Calculated properties

* β-phase Si₃N₄ (0001) surface functionalized with NH₂ at 6.0 groups/nm² and NH at 6.0 groups/nm², etch step (*N)2(*NH)Si(OCH3) + HF(g) + H2O(g) → (*N)2(*NH)SiF + CH3OH(g) + H2O(g) (HF replacing OCH3, with H2O as the proton's relay), simulation box with 1.50 nm² in-plane area: r2SCAN+rVV10 top of the slab's occupied states relative to vacuum at the end of the step, with any evolved gas removed -4.42 eV, position of the slab's lowest empty electronic level after the step and loss of any gaseous product (vacuum level set to zero) -0.56 eV, dipole moment change Δμz per cell (z pointing out of the surface, after minus before the step, any volatile product removed) -0.10 e Å
* Si(100)-(2×1) with one Si–NH₂ and one Si–H on every dimer (same-side NH₂ ordering along the row), reaction N-H* + AlMe3 → N-AlMe2* + CH4 (first ligand exchange), simulation box cross-sectional area: 1.18 nm2: r2SCAN+rVV10 (remark: its k-points omit Γ, so the gap may be too wide) energy of the slab's highest occupied state with respect to vacuum prior to reaction -4.53 eV, position of the initial slab's lowest empty electronic state relative to E_vac -3.01 eV, top of the slab's occupied states referenced to vacuum after the step once any gaseous product has left -4.28 eV